{"formula": "Si(001)-(2×1) with SB steps lacking rebonded edge atoms and H passivation away from the reaction site", "case": "reaction SiH3* + H* → SiH2* + H2(g) (elimination from an adsorbed fragment; the group's H leaves with the other site's H) at two neighbouring atoms of a step's edge (Si-SiH3 and Si-H), lateral cell area of 4.73 nm²", "xc": "RPBE//r2SCAN+rVV10", "remark": "not checked against measurements; other bonds change too; the path's product lies well above the lowest", "reverse activation barrier measured from the adsorbed final state [eV]": 0.52}
{"formula": "SiO2(101) surface (α-cristobalite) bearing 4.9 OH/nm² as single silanols", "case": "reaction O-Zr(NMe2)3* + H → O-Zr(NMe2)2* + HNMe2 (ligand's removal by a hydrogen atom; following O-H* + Zr(NMe2)4 → O-Zr(NMe2)3* + HNMe2; the grafted Zr is bonded to one O and one OH of the surface), lateral cell area of 1.63 nm²", "xc": "RPBE//r2SCAN+rVV10", "remark": "not checked against measurements; a lower path may exist; other bonds change too", "reverse activation barrier measured from the adsorbed final state [eV]": 1.04, "overall reaction barrier, maximum energy rise from any state to a subsequent state, including product desorption [eV]": 0.49}
{"formula": "bare β-Si3N4(0001)", "case": "reaction Hf(NMe2)4 → Hf(NMe2)3* + NMe2* (dissociative adsorption), 1.50 nm² cell", "xc": "RPBE//r2SCAN+rVV10", "remark": "r2SCAN+rVV10 missed its lab check on barriers; a higher saddle may lie on the way; other bonds change too; the saddle may be that of another motion", "E_a,rev [eV]": 0.28}
{"formula": "H/Ge(110)", "case": "reaction SnH4(g) + H* → SnH3* + H2(g) (exchange with a surface group; the two bonds swap partners) at a surface Ge atom, lateral cell area of 1.36 nm²", "xc": "r2SCAN+rVV10", "remark": "not checked against measurements; other bonds change too; the product isn't quite the equation's", "reverse activation barrier measured from the adsorbed final state [eV]": 1.28}
{"formula": "a Ge dangling bond (backed by two O and one Ge) near the interface of GeO2 on Ge(001) (model 2)", "case": "1.1 Å into the amorphous GeO2 from interface 1, total charge 0, reaction: Ge• + H2 → Ge-H + H", "xc": "LC-ωPBE", "remark": "one path at one site in one model; the products have a lower arrangement; not checked against measurements", "E_a,rev [eV]": 0.05, "energy of reaction (final minus initial state) [eV]": 1.04}
{"formula": "regular O atom near the a-Al2O3/a-InGaZn4O7 interface", "case": "1.3 Å into the amorphous Al2O3 from interface 2, total charge +1, reaction: O-H → H on another O, sought towards the channel's middle", "xc": "HISS", "remark": "one path at one site in one model; the products have a lower arrangement; not checked against measurements", "E_a,rev [eV]": 0.39}